{"compound": "Ga3Al5Sb8", "space_group": "P-4", "system": "(102) surface", "method": "r2SCAN+rVV10", "surface energy [J/m²]": 0.73}
{"compound": "monoclinic Pb₁₃Bi₁₀Te₁₅", "space_group": "Cm", "system": "(001)-oriented surface", "method": "r2SCAN+rVV10", "surface energy [J/m²]": 0.28}
{"compound": "tetragonal CoGa₃", "space_group": "P4₂/mnm", "system": "(212)-oriented surface, spin-unpolarized", "method": "r2SCAN+rVV10", "surface energy [J/m²]": 1.42}
{"compound": "Ba10CuB5N12", "space_group": "I-42m", "system": "(101) surface", "method": "r²SCAN", "remark": "may be polar", "surface energy [J/m²]": 0.66}
{"compound": "Mo3NiSi4", "space_group": "R3", "system": "(21-31) surface, no spin", "method": "r²SCAN", "surface energy [J/m²]": 2.06}
{"compound": "trigonal Tl₂WO₄", "space_group": "P3̄m1", "system": "(0001)-oriented surface", "method": "r²SCAN", "remark": "may be polar", "surface energy [J/m²]": 0.36}
{"compound": "cubic YNbRu₂", "space_group": "Fm3̄m", "system": "(311)-oriented surface", "method": "r²SCAN", "surface energy [J/m²]": 2.06}
{"compound": "Cr2GeO6", "space_group": "Pnma", "system": "(010) surface", "method": "r²SCAN", "surface energy [J/m²]": 0.67}